Simulation summary

## low-density amorphous InGaZnO4 (5.53 g/cm³), O atom (bonded to 1 In, 1 Ga and 1 Zn; 2.67 Å from the defect) at an O vacancy holding one H (charge +1; as H on metal; the missing O was bonded to 1 In, 2 Ga and 1 Zn; nearest metals Ga at 1.7 Å, In at 2.5 Å, Ga at 2.6 Å, Zn at 2.7 Å and Ga at 3.4 Å)
r²SCAN results
remark: not checked against measurements; a learned potential made the glass; without the cell's charged background, about 0.2 eV higher per unit of positive charge; with the core hole its sign may differ
O 1s binding energy shift without final-state effects, relative to the O average in the defect-free film: -0.24 eV
ΔEB(O 1s, initial state) with respect to the same site in the defect-free cell: 0.04 eV

## amorphous In-Zn-O with In:Zn = 1:2, O atom (bonded to 1 In and 3 Zn; 2.64 Å from the defect) at interstitial H (charge +1; as a hydroxyl; nearest metals Zn at 2.5 Å, In at 2.5 Å, In at 2.7 Å, In at 2.7 Å and In at 2.8 Å)
r²SCAN results
remark: not checked against measurements; a learned potential made the glass; without the cell's charged background, about 0.2 eV higher per unit of positive charge; with the core hole its sign may differ
O 1s binding energy shift without final-state effects, relative to the O average in the defect-free film: 0.27 eV
ΔEB(O 1s, initial state) with respect to the same site in the defect-free cell: 0.07 eV

## amorphous In-Zn oxide (In:Zn = 1:3), O atom (bonded to 1 In and 3 Zn; 3.33 Å from the defect) at an O vacancy holding two H (charge +2; as one H on metal and a hydroxyl; the missing O was bonded to 2 In and 2 Zn; nearest metals Zn at 1.8 Å, Zn at 2.3 Å, In at 2.5 Å, In at 2.6 Å and Zn at 2.8 Å)
r²SCAN results
remark: not checked against measurements; a learned potential made the glass; without the cell's charged background, about 0.2 eV higher per unit of positive charge; with the core hole its sign may differ
O 1s binding energy shift without final-state effects, relative to the O average in the defect-free film: -0.37 eV
ΔEB(O 1s, initial state) with respect to the same site in the defect-free cell: 0.15 eV

## amorphous InGaZnO_x (In/Ga/Zn molar ratio 2/1/1), O atom (bonded to 2 In and 1 Ga; 3.48 Å from the defect) at interstitial H (charge +1; as a hydroxyl; nearest metals Zn at 2.6 Å, In at 2.6 Å, In at 2.6 Å, Zn at 3.0 Å and Ga at 3.0 Å)
r²SCAN results
remark: not checked against measurements; a learned potential made the glass; without the cell's charged background, about 0.2 eV higher per unit of positive charge; with the core hole its sign may differ
O 1s binding energy shift without final-state effects, relative to the O average in the defect-free film: 0.00 eV
ΔEB(O 1s, initial state) with respect to the same site in the defect-free cell: 0.03 eV

## amorphous Ga-Zn-O with Ga:Zn = 2:1, O atom (bonded to 2 Ga and 1 Zn; 2.53 Å from the defect) at interstitial H (charge +1; as a hydroxyl; nearest metals Ga at 2.4 Å, Zn at 2.5 Å, Zn at 2.5 Å, Ga at 2.7 Å and Ga at 2.8 Å)
r²SCAN results
remark: not checked against measurements; a learned potential made the glass; without the cell's charged background, about 0.2 eV higher per unit of positive charge; with the core hole its sign may differ
O 1s binding energy shift without final-state effects, relative to the O average in the defect-free film: 0.19 eV
ΔEB(O 1s, initial state) with respect to the same site in the defect-free cell: 0.19 eV

## amorphous In-Zn-O with In:Zn = 2:1, O atom (bonded to 4 In; 2.95 Å from the defect) at an O vacancy holding one H (charge -1; as H on metal; the missing O was bonded to 3 In; nearest metals In at 1.5 Å, In at 2.1 Å, In at 2.4 Å, Zn at 2.4 Å and In at 3.6 Å)
r²SCAN results
remark: not checked against measurements; a learned potential made the glass; it may ionize in a larger cell; metals trap two of the electrons, and in HSE06 such forms are almost never as stable as charge +1; includes a lasting rearrangement of the glass; without the cell's charged background, about 0.2 eV higher per unit of positive charge; with the core hole its sign may differ
O 1s binding energy shift without final-state effects, relative to the O average in the defect-free film: 0.04 eV
ΔEB(O 1s, initial state) with respect to the same site in the defect-free cell: -0.01 eV